Simulation summary

HSE gives a Cr interstitial in α-quartz silica (remark: a lower state may be missing; less sure for a partly filled d or f shell; the host's gap may be too narrow; the guest may have taken a host atom's site; this method missed its lab check) a (2−/0) CTL above the VBM of 7.03 eV and a (2−/0) CTL below the CBM of 0.79 eV.
HSE gives a defect pair of Zr substituting for Hf and F substituting for O in hafnia (space group Pca2<sub>1</sub>, No. 29) (charge 0, spin 1/2, on the O site with 3 Hf at a mean 2.10 Å, about C1 symmetry, nucleus: Hf with 7 O at 2.04 to 2.26 Å, 3.48 Å from the atom with the most spin) (remark: the electron may be partly the host's own) a net spin within the atom's Voronoi cell of 0.007 electrons and a d-orbital spin population in the atom's PAW sphere of 0.006 electrons.
optB88-vdW//rev-vdW-DF2 predicts that Co(acac)3 adsorbed on Si-terminated CoSi2(111) precovered with 4.0 I per nm² (1.49 nm² cell, acac: acetylacetonate) (remark: the same calculation in rev-vdW-DF2 missed its lab check on clean surfaces; it binds differently on the clean surface) has a change in adsorption energy relative to the clean surface (positive = weaker binding) of -0.25 eV.
GGA-PBEsol gives monoclinic (P21/c) Hf0.5Zr0.5O2 with Ba on 3.12% of the cation sites and Ta on 6.25% of the cation sites (stress-free, one quasi-random Zr15Hf14Ta2BaO64 cell) (remark: not checked against measurements) a smallest pseudocubic lattice constant of 5.126 angstrom, an intermediate pseudocubic lattice parameter of 5.211 angstrom and a long-axis lattice parameter of the pseudocubic cell of 5.282 angstrom.
HSE predicts that the H-decorated V_N near the interface between Al<sub>2</sub>SiO<sub>5</sub> and GaN(0001) (Al<sub>2</sub>SiO<sub>5</sub>/GaN interface 2, nitrogen-polar (000-1) orientation of the GaN, 0.8 Å into the GaN) (remark: one site in one model; one charge is only metastable; the glass itself may hold the carrier; its depth differs with its charge; this method missed its lab check) has an E(0/-1) − E<sub>V</sub>, with E<sub>V</sub> of GaN of 3.83 eV and an E(-1/-2) − E<sub>V</sub>, with E<sub>V</sub> of GaN of 4.18 eV.
r²SCAN gives one fluorine atom introduced into the amorphous Ti<sub>42</sub>C<sub>17</sub>N<sub>41</sub> structure (one supercell, rate-limiting saddle of the lowest-barrier percolating path, Ti at 1.97 and 2.23 Å and N at 2.37 Å nearby, without ZPE) (remark: not checked against measurements; for H in metallic glasses such barriers are mostly above the measured ones; a learned potential made the glass) an activation energy for permeation per atom relative to F<sub>2</sub> gas of -1.95 eV and an activation energy of the diffusion coefficient of 2.61 eV.
TASK gives Ge on Si's site with added H near the interface of nitrided SiO2 on the polar faces of 4H-SiC (3.2 Å into the 4H-SiC from interface 1 (4H-SiC Si face (0001), SiO<sub>2</sub> nitrided)) (remark: one site in one model; a metastable level in HSE06; the same calculation in HSE06 missed its lab check) an E<sub>t</sub> − E<sub>v</sub> (+1/0), 4H-SiC of 1.90 eV and an E<sub>t</sub> − E<sub>v</sub> (0/-1), 4H-SiC of 1.64 eV.
r²SCAN predicts that an excess Y atom in non-crystalline ZrO<sub>2</sub> (charge state q = +3, lowest-energy site per supercell, averaged over supercells) (remark: a learned potential made the glass) has an atoms-in-molecules (AIM) charge on Y of 2.25 e and a total magnetic moment of 0.0 μB.
rev-vdW-DF2 with HSE06 band edges gives Rh substituting for Nb in ferroelectric lithium niobate (using elemental reference phases for the atomic chemical potentials) (remark: not checked against measurements) a defect formation energy E^f for a mid-gap Fermi level of 8.35 eV and a favoured charge state with the Fermi energy at the middle of the band gap of -1 e.
r²SCAN ΔSCF on r²SCAN+rVV10 geometries gives a Cl atom (in Cl2Hf; bonded to Hf) of the adsorbed product of the step O-H* + O-HfCl3* → (O)2HfCl2* + HCl (earlier: HfCl4 binds at O-H and loses Cl as HCl) on monoclinic ZrO<sub>2</sub>(-111) hydroxylated to 4.5 bridged OH groups/nm² (areal coverage of 0.75 per square nanometer) (remark: not checked against measurements; the product may have lower forms) a Cl 2p3/2 binding energy shift relative to Cl bonded to Hf in gas-phase HfCl<sub>4</sub> of -3.37 eV, a Cl 2p3/2 binding-energy shift excluding final-state relaxation, relative to Cl bound to Hf in gaseous HfCl<sub>4</sub> of -2.43 eV and a final-state term of ΔBE(Cl 2p3/2) vs. gas-phase HfCl<sub>4</sub> (reference Cl bonded to Hf) of -0.94 eV.
r²SCAN on HSE06 geometries gives a defect pair of substitutional Sb and substitutional Au in c-silicon (charge -1, spin 1/2, about Cs symmetry, nucleus: Au with 3 Si at 2.35 to 2.37 Å and 1 Sb at 2.64 Å, part of the defect and with the most spin) (remark: transition-metal guests' couplings missed their lab check; the orbital term is left out, and may be large) a ¹⁹⁷Au isotropic hyperfine coupling constant of -42.9 MHz and a gold-197 anisotropic hf parameter b (A∥ = a + 2b) of 19.4 MHz.
r²SCAN+rVV10 gives an NbOI2-type monolayer of NbOCl2 (at -2% biaxial strain, relaxed from a polar start) (remark: not checked against measurements; it has no polar well) a Nb–O separation, Nb with coordination 6 of 1.90 angstrom, a shortest niobium–chlorine distance for 6-coordinate niobium of 2.44 angstrom and a longest Nb–Cl contact around Nb in 6-fold coordination of 2.52 angstrom.
B3LYP-D4/C-PCM predicts that the wet-etch intermediate for aqueous cleavage of the Si-O bond in Si(CH<sub>3</sub>)<sub>2</sub>(OH)-OSi(OH)<sub>3</sub>, a cluster model of carbon-doped oxide low-k, by H<sub>2</sub>F<sub>3</sub>⁻ (3 further explicit waters, etchant at 1 mol/L, associative path; at this point: adduct) has a distance between the central Si and the leaving O of 2.041 angstrom, a silicon–fluorine distance in the new bond of 1.792 angstrom and an angle between the newly formed bond and the leaving-group bond of 172 degrees.
LAK on r²SCAN geometries gives a Zn atom (bonded to 4 O; 3.32 Å from the defect) at interstitial H (charge +1; as a hydroxyl; nearest metals In at 2.6 Å, In at 2.6 Å, In at 2.8 Å, Zn at 2.9 Å and Zn at 3.1 Å) in amorphous In-Zn oxide (In:Zn = 1:1) (remark: such values missed their lab check; a learned potential made the glass; the sign means little, as η is near 1) a ⁶⁷Zn quadrupole coupling constant (C_Q) of 15.1 MHz.
rev-vdW-DF2 gives the band of the skeletal bend at CH bonded to two C and Ru (mixed with the antisymmetric Ru-C stretch of CH bonded to two C and Ru; 2 modes per cell) at the reacting site after the step RuCp2 → Ru(C5H5)* + C5H5* on bare Cu(111) (0.9 nm² cell) (remark: such values missed their lab check in r2SCAN+rVV10; the product may have lower forms) an intensity-weighted mean harmonic frequency of 541 1/cm.
PBE0-D3(BJ)/SMD//B3LYP-D4 predicts that the Ge-Ge bond-breaking attack of NH<sub>2</sub>O⁻(aq) on the Ge(GeH<sub>3</sub>)<sub>2</sub>(OH)-GeH<sub>3</sub> cluster model of germanium (3 added explicit waters, c(etchant) = 1 mol/L, along the associative path) (remark: this method missed its lab check) has a ΔG(separated reactants → reactant complex) at 25 °C of -1.2 kJ/mol, a ΔG at 25 °C from the separated reactants to the first transition state (Ge–O bond formation with hydrogen transfer) of 26.0 kJ/mol, a relative free energy ΔG of the adduct IM1 at 25 °C (separated reactants taken as zero) of 19.3 kJ/mol, a relative free energy of the bond-cleaved second intermediate bearing a new group on its center (25 °C, sum of isolated reactants set to zero) of 57.0 kJ/mol, a ΔG(TS3, H transfer) vs. separated reactants at 25 °C of 80.9 kJ/mol and a G(product complex) − G(separated reactants) at 25 °C of 22.5 kJ/mol.